Mn5Ga6 (Immm), (001) surface, 17.7 Å film; GGA-PBEsol; WF 4.50 eV
Pd2NiAu (P4/mmm), (110) surface, 7.9 Å film; HSE12 (remark: doubtful: the cells may be in different spin or electronic states, so their differences needn't come from the stated change); WF 4.79 eV
CaCu4Zn2 (I4/mmm, No. 139), (101)-oriented surface, 11.7 Å thick film; SOGGA; WF 4.39 eV
LaGaOSe2 (Pca21), neutral O vacancy, 40-atom cell; DD-RSH-CAM+SOC; computed ε(lowest unoccupied) − ε(highest occupied) 1.013 eV
Ga5Al7 (C2/m, No. 12), (100)-oriented surface, 19.7 Å thick film; HSE03; WF 4.21 eV
HfTiTe4 (P2/m, No. 10), sheet, 3 monolayers; r²SCAN; WF 4.95 eV
Ca4IrZn (C2/c, No. 15), (001)-oriented surface, 5.5 Å thick film; GAM; N(E) within ~0.2 eV of E_F 0.821 states/eV per atom
Y3Pt12Sn (P4/mmm, No. 123), neutral O at an interstitial site, periodic cell with 32 atoms; HSE; N(E) within ~0.4 eV of E_F 0.416 states/eV per atom
Hf6Ir5Rh (P-1, No. 2); HSEsol; N(E) within ~0.4 eV of E_F 0.357 states/eV per atom
In3AlN4 (Pm, No. 6), substitutional Hg on the Al site (site 1 of 2), substituted fraction x = 1/4; r²SCAN; net μ_spin per cell 0.997 μB; largest on-site spin moment 0.365 μB
ZrNi2Si2 (I4/mmm, No. 139), substitutional Ga on the Ni site, substituted fraction x = 1/10; GGA-PBEsol; substitutional energy 1.34 eV
CaBi2O4 (C2/m, No. 12), (001)-oriented surface, 6.1 Å thick film; LDA; CBM depth below vacuum 3.60 eV